First-principles data

crystal & system & functional & remark & stable charge across the gap of monolayer WS2 [e] \\
\hline
O dangling bond (backed by two Hf) with Cl in place of the O near the interface of amorphous HfO2 on monolayer WS2 & 1.2 Å into the amorphous HfO2 from interface 1 & r2SCAN+rVV10 & one site in one model; shallow levels aren't counted & 0.00 \\